With DFT-HSE06, we obtain for mercury incorporated on the gallium sublattice ($\mathrm{Hg_{Ga}}$) in InGaZnO$_{4}$ [P2/m, no. 10] (Ga and Zn ordered in rows, charge 0, spin 1/2, about Cs symmetry, nucleus: O with 1 Ga at 1.85 Å, 2 Zn at 1.95 to 2.18 Å and 1 Hg at 2.21 Å, 2.88 Å from the atom with the most spin, mean of 2 alike) a net p spin on the atom (in its PAW sphere) of 0.090 electrons.

Calculations on silicon incorporated on the hafnium sublattice ($\mathrm{Si_{Hf}}$) in monoclinic HfO$_{2}$ (charge -1, spin 1/2, about C1 symmetry, nucleus: O with 1 Si at 1.67 Å and 2 Hf at 2.10 to 2.18 Å, 1.67 Å from the atom with the most spin) with DFT-HSE06 yield a net p spin on the atom (in its PAW sphere) of 0.040 electrons.

With DFT-HSE06, we obtain for the nitrogen–hydrogen complex ($\mathrm{N_{O}}$–$\mathrm{H_{i}}$) in α-Al$_{2}$O$_{3}$ (charge +1, spin 1/2, about C1 symmetry, nucleus: O with 4 Al at 1.86 to 1.99 Å, 2.74 Å from the atom with the most spin) a net p spin on the atom (in its PAW sphere) of 0.037 electrons.

With DFT-HSE06, we obtain for the hydrogen–oxygen complex ($\mathrm{H_{i}}$–$\mathrm{O_{i}}$) in β-Si$_{3}$N$_{4}$ [P6$_{3}$/m, no. 176] (charge 0, spin 1/2, about C1 symmetry, nucleus: N with 3 Si at 1.74 Å, 2.53 Å from the atom with the most spin) (remark: this charge is never the stable one) a net p spin on the atom (in its PAW sphere) of 0.037 electrons.

Calculations on aluminum incorporated on the silicon sublattice ($\mathrm{Al_{Si}}$) in alpha-quartz SiO$_{2}$ (charge +1, spin 1, about C2 symmetry, nucleus: O with 1 Si at 1.60 Å and 1 Al at 1.67 Å, 2.79 Å from the atom with the most spin, mean of 2 alike) with DFT-HSE06 (remark: HSE06, which gave the structure, may spread the hole too far) yield a net p spin on the atom (in its PAW sphere) of 0.099 electrons.

With DFT-HSE06, we obtain for the titanium–vacancy complex ($\mathrm{Ti_{Ga}}$–$\mathrm{Vac_{Ga}}$) in monoclinic Ga$_{2}$O$_{3}$ (charge 0, spin 1, on the Ga site with 4 O at a mean 1.84 Å and the Ga site with 4 O at a mean 1.84 Å, about C2h symmetry, nucleus: O with 4 Ga at 1.88 to 2.10 Å, 2.74 Å from the atom with the most spin, mean of 4 alike) a net p spin on the atom (in its PAW sphere) of 0.021 electrons.

Calculations on the carbon–vacancy complex ($\mathrm{C_{N}}$–$\mathrm{Vac_{N}}$) in sinoite (Si$_{2}$N$_{2}$O) (charge +3, spin 1/2, about C1 symmetry, nucleus: N with 3 Si at 1.64 to 1.76 Å, 2.88 Å from the atom with the most spin) with DFT-HSE06 yield a net p spin on the atom (in its PAW sphere) of 0.022 electrons.

With DFT-HSE06, we obtain for La on Zr's site in monoclinic ZrO2 [P21/c] (charge +1, spin 1, about C1 symmetry, nucleus: O with 2 Zr at 2.05 to 2.24 Å, 1 O at 2.29 Å and 1 La at 2.36 Å, with the most spin, mean of 2 alike) (remark: a lower, rearranged state exists) a net p spin on the atom (in its PAW sphere) of 0.428 electrons.

With DFT-HSE06, we obtain for Ge on Ga's site next to a vacancy of Ga in wurtzite GaN [P63mc] (charge +1, spin 3/2, about C1 symmetry, nucleus: N with 3 Ga at 1.92 to 1.94 Å, 3.6 Å from the atom with the most spin, mean of 2 alike) (remark: the ground state is unsure) a net p spin on the atom (in its PAW sphere) of 0.544 electrons.

Calculations on germanium incorporated on the hafnium sublattice ($\mathrm{Ge_{Hf}}$) in HfZrO$_{4}$ [Pc, no. 7] (polar orthorhombic phase, Hf and Zr in alternate (001) planes, charge -1, spin 1/2, about C1 symmetry, nucleus: O with 2 Zr at 2.12 to 2.19 Å, 1 Hf at 2.20 Å and 1 Ge at 2.31 Å, 2.31 Å from the atom with the most spin) with DFT-HSE06 (remark: this charge is never the stable one) yield a net p spin on the atom (in its PAW sphere) of 0.065 electrons.

With DFT-HSE06, we obtain for Ge on Hf's site in HfSiO4 [I41/amd] (charge -1, spin 1/2, about C2v symmetry, nucleus: O with 1 Si at 1.62 Å, 1 Ge at 2.10 Å and 1 Hf at 2.12 Å, 2.1 Å from the atom with the most spin, mean of 2 alike) (remark: this charge is never the stable one) a net p spin on the atom (in its PAW sphere) of 0.030 electrons.